Simulation summary

Compound; Symmetry; Theory; Volume [Å³ per atom]
monoclinic Ca₄La₃YZn₄; Cm, no. 8; r2SCAN+SOC; 30.0